First-principles data

With r²SCAN, we obtain for the (01-12) surface of PrPa2O6 (P-3m1) a work function φ of 2.81 eV.
With r2SCAN+rVV10, we obtain for the (100) surface of AcTe (Fm-3m) a work function φ of 2.60 eV.
Calculations on ZrGe(111) (Cmcm) with r²SCAN yield a work function φ of 4.12 eV.
With LDA, we obtain for SrCa2CuZn2Si3(112) (Cmcm) a work function φ of 3.66 eV.
Calculations on the (112) surface of WCoP (Pnma) (no spin) with r²SCAN yield a work function φ of 4.85 eV.
Calculations on Pd5B2(10-11) (P-3m1) with r²SCAN yield a work function φ of 4.83 eV.
Calculations on CoNi2PtSi8(111) (P4/mmm) (no spin) with r²SCAN yield a work function φ of 4.77 eV.
With r²SCAN, we obtain for W2NiRu(110) (Cmcm) (no spin) a work function φ of 4.67 eV.